First-principles data

Ag2MnSe3S [P1]; r2SCAN+rVV10; magnetization M 0.1 μB per atom
IrSbTe4 [Pc]; r2SCAN+rVV10; enthalpy of formation -0.2 eV atom⁻¹
Fe2HfSe4 [C2/m]; r2SCAN+rVV10; enthalpy of formation -0.8 eV atom⁻¹
Fe2ZnGa3Ge2 [P2_1/c], double counting: fixed, kelvin: 600; PBEsol+DMFT at 600 K with a fixed double counting; magnetic-ion share of the DMFT DOS at the gap edge where that share is smaller (0 if gapless or if a wide band sets the gap) 0.00 %
CdIn4I4Br2 [P4/mnc]; HSEsol; enthalpy of formation -0.6 eV atom⁻¹
BaAl2Ge [P4mm]; DFT (r2SCAN); magnetization M 0.0 μB per atom
NiAuTe [Cm]; r2SCAN+rVV10; V/N 18 Å3/atom
Ca3AgRuO6 [R-3c]; DFT (r2SCAN); largest site-resolved magnetic moment 1.53 μB; spontaneous magnetization 0.00 T; lowest energy among non-FM spin configurations, referenced to FM -24 meV per magnetic atom
Li4TaO4 [I4/m]; DFT (r2SCAN); bulk elastic modulus 83 GPa
ordered Sn0.375Ge0.625 [Ama2]; DFT (r2SCAN); enthalpy of formation 0.0 eV atom⁻¹
Ca3HfO5 [P-1]; DFT (r2SCAN); V/N 13 Å3/atom
Mn2Ir5AlB2 [P4/mbm]; DFT (r2SCAN); bulk elastic modulus 249 GPa
MgBeH4 [Pnma]; hybrid DFT (HSE06); calculated Eg^dir 6.22 eV
Rb2FeAl3 [Pmma]; DFT (r2SCAN); enthalpy of formation 0.0 eV atom⁻¹
BaRu2O5 [P3m1]; DFT (r2SCAN); calculated E_gap 0.0 eV
Sr2YAlO5 [P2_1/c]; r2SCAN+rVV10; enthalpy of formation -3.4 eV atom⁻¹